Q: What does HSE06 give for ScAgZrSe₄ (space group Imma)?
A: The unit-cell edge length a is 7.928 Å, the unit-cell parameter b is 7.981 Å and the length of lattice vector c is 11.23 Å.

Task: estimate the r2SCAN result for Zn substituting for Al (site 1 of 2) in Al (space group P4132) (1 in 40) (remark: doubtful).
Answer: density of states N(E) averaged over approximately E_F ± 0.4 eV 0.363 states/eV per atom

Task: estimate the PBEsol result for Ti3VN2 (space group Imma).
Answer: density of states N(E) averaged over approximately E_F ± 0.4 eV 0.586 states/eV per atom and energy relative to the composition-weighted average of Ti₂N and V₂N in their P42/mnm forms -0.944 meV/atom

Task: estimate the PBEsol result for a (010)-oriented surface of CrGa₂Sb₂ (space group Ibam) (11.7 Å thick layer).
Answer: avg. NN distance r_NN 2.640 Å, slab thickness between the outermost nuclei 9.602 Å and minimum interatomic distance 2.585 Å